First-principles data

crystal, space group, system, functional, computed widest gap near the Fermi level [eV], computed gap between filled and empty levels [eV]
AgCuAl2Se4 (silver copper aluminum selenide), No. 121, "Zn on the Al site, 10% Zn", HSE06, 1.736, 0.000